DFT results

Formula & Symmetry & Case & Theory & Remark & Gallium-69 contact hyperfine constant [MHz] & b(⁶⁹Ga) (axial hf term, A∥ = a + 2b) [MHz] \\
\hline
monoclinic Ga$_2$O$_3$ & - & pair made of an aluminum atom occupying a gallium lattice site and a titanium atom occupying a gallium lattice site (Al$_{\mathrm{Ga}}$–Ti$_{\mathrm{Ga}}$), charge 0, spin 1/2, on the Ga site with 6 O at a mean 2.00 Å and the Ga site with 6 O at a mean 2.00 Å, about C1 symmetry, nucleus: Ga with 4 O at 1.83 to 1.87 Å, 3.44 Å from the atom with the most spin & DD-PBE0 on HSE06 geometries & rough, as it's sensitive to the k-mesh; the isotropic part lacks core polarization & 9.81 & 0.61 \\
GaN & - & pair made of an arsenic atom occupying a nitrogen lattice site and an iron atom occupying a gallium lattice site (As$_{\mathrm{N}}$–Fe$_{\mathrm{Ga}}$), charge +2, spin 5/2, about Cs symmetry, nucleus: Ga with 4 N at 1.91 to 1.98 Å, 2.78 Å from the atom with the most spin & PBEsol on HSE06 geometries & a state with opposed spins is lower; not HSE06's ground state; not a gapped ground state in this method; the isotropic part lacks core polarization & 5.15 & 0.83 \\
GaAs & - & pair made of a zinc atom occupying a gallium lattice site and an arsenic vacancy (Zn$_{\mathrm{Ga}}$–V$_{\mathrm{As}}$), charge +1, spin 1/2, about Cs symmetry, nucleus: Ga with 3 As at 2.40 to 2.41 Å, 4.24 Å from the atom with the most spin, mean of 2 alike & HSE & this charge is never the stable one; the isotropic part lacks core polarization & 20.6 & 14.1 \\
zinc-blende GaP & F-43m & Nb on Ga's site, charge +1, spin 1/2, about D2d symmetry, nucleus: Ga with 4 P at 2.35 to 2.41 Å, 3.88 Å from the atom with the most spin, mean of 4 alike & HSE & the isotropic part lacks core polarization & 4.12 & -0.79 \\